Computed values

ωB97X-D3(BJ) gives gaseous LaO(OH) (name: hydroxooxolanthanum) a harmonic vibrational frequency of mode 1 of 6 (ascending order) of 148 cm^-1, a harmonic vibrational frequency of mode 2 of 6 (ascending order) of 390 cm^-1, a harmonic vibrational frequency of mode 3 of 6 (ascending order) of 466 cm^-1, a harmonic vibrational frequency of mode 4 of 6 (ascending order) of 526 cm^-1, a harmonic vibrational frequency of mode 5 of 6 (ascending order) of 796 cm^-1 and a harmonic vibrational frequency of mode 6 of 6 (ascending order) of 3953 cm^-1. HSE06 hybrid DFT predicts that Ba at the Si position in zinc-blende Ge<sub>0.5</sub>Si<sub>0.5</sub> (remark: not converged with the cell's size; a charge may not be stable) has a ZPL position for hole capture by a center of charge -1 of 0.73 eV. RPBE//rev-vdW-DF2 predicts that MoO2(CH3)I adsorbed on Mo(111) (remark: the same calculation in rev-vdW-DF2 missed its lab check) has a ΔE<sub>form</sub>, energy zero set by solid Mo and CH<sub>4</sub>, HI, H<sub>2</sub>O and H<sub>2</sub> gases of -3.25 eV. r2SCAN meta-GGA predicts that an O atom (bonded to 3 In and 1 Zn; 3.09 Å from the defect) at interstitial H (charge -1; as H on metal; nearest metals Zn at 1.6 Å, Zn at 1.7 Å, Ga at 3.1 Å, In at 3.3 Å and In at 3.3 Å) in amorphous multicomponent oxide with In, Ga and Zn cations in a mole ratio of 3:1:2 (remark: not checked against measurements; a learned potential made the glass; usually not the lowest form at this charge; without the cell's charged background, about 0.2 eV higher per unit of positive charge; with the core hole its sign may differ) has an initial-state chemical shift of the O 1s binding energy from its mean in the defect-free film of -0.42 eV and an initial-state O 1s core-level binding energy shift relative to the same atom in the defect-free structure of 0.12 eV. PBE0-D3(BJ) predicts that gaseous Co(MeCp)(chd) (chd: 1,3-cyclohexadiene) has a minimum Co-C distance from the central atom to a ligand of 1.953 angstrom, a longest Co-C bond length, centre to ligand of 2.083 angstrom, a q<sub>IAO</sub> of the central Co of 0.85 e and a QTAIM charge on the central Co of 0.66 e. r2SCAN-D4//PBE0-D3(BJ) predicts that the gas-phase reaction Se(NMe2)2 + H2O → Se(NMe2)(OH) + HNMe2 (remark: not checked against measurements) has a heat of reaction at 298 K (ΔH, negative if exothermic) of 22.7 kJ/mol. rev-vdW-DF2 gives Ge in place of one Si atom in the top plane of the Si-terminated hexagonal MoSi2(10-11) surface (remark: this method missed its lab check on pure metals) an E<sub>f</sub>(Ge_Si) with respect to solid Ge and Si of -0.23 eV and an energy change on moving the impurity to this site from an equivalent site 4.5 Å below the surface of -0.86 eV. r2SCAN meta-GGA predicts that the 24 Zn atoms in amorphous InGaZnO4 (defect-free, quenched sample 7) (remark: such values missed their lab check; a learned potential made the glass) has a mean absolute C_Q(⁶⁷Zn) (all sites) of 21.1 MHz, a mean absolute ⁶⁷Zn C_Q of the 17 ZnO4 sites of 21.7 MHz and a mean absolute ⁶⁷Zn C_Q of the 5 ZnO5 sites of 19.7 MHz. DFT-LDA gives monoclinic HfO<sub>2</sub>, space group P21/c, with Al on 6.25% and Ta on 6.25% of cation sites (zero stress, one Hf<sub>28</sub>Al<sub>2</sub>Ta<sub>2</sub>O<sub>64</sub> special quasirandom structure (SQS)) a tr(ε^S)/3 (static, relative) of 18.0, a minimum principal value of the static relative permittivity tensor at fixed strain of 14.8, a second-largest principal static permittivity at constant strain of 18.8 and a highest principal static relative permittivity at constant strain of 20.4. HISS predicts that the H-C pair (H<sub>i</sub>–C<sub>Si</sub>) in 4H-SiC (space group P6<sub>3</sub>mc) (at the h site of Si, total magnetic moment 0 μ_B for q = +1 and 1 μ_B for q = 0, metastable configuration for q = +1) (remark: this method missed its lab check) has a (+/0) defect level above the top of the valence band of 1.63 eV and a (+/0) defect level below the bottom of the conduction band of 2.05 eV. r2SCAN+rVV10 gives the reaction Ru(tmm)(CO)3 → Ru(tmm)(CO)2* + CO* (Ru(tmm)(CO)3 = tricarbonyl(trimethylenemethane)ruthenium) on Ru(0001) (clean surface) (1.01 nm² supercell) (remark: an unconfirmed saddle) a d<sub>TS</sub>(Ru–C) of the bond cleaved in the reaction of 2.16 angstrom and a lower bound on the imaginary frequency along the reaction coordinate at the transition state of 38 cm^-1. r2SCAN (VASP) gives Pd in an interstitial site at the coherent twin boundary with (111) twin plane in Ge (space group Fd-3m) (0 charge state, referenced to its preferred site in the bulk) (remark: not checked against measurements; the reference site may not be converged) a site energy at 0.0 Å from the fault center with 6 Ge neighbors (lower of 2 distinct values) of -0.043 eV, an E<sub>site</sub> at d = 0.0 Å from the fault center (next to 6 Ge, max. of 2 distinct values) of 0.070 eV, a site energy at 1.4 Å from the fault center with 6 Ge neighbors of -0.107 eV, a site energy at 3.2 Å from the fault center with 6 Ge neighbors of -0.010 eV, a site energy at 6.4 Å from the fault center with 6 Ge neighbors of 0.004 eV and a site energy at 8.2 Å from the fault center with 6 Ge neighbors of 0.021 eV.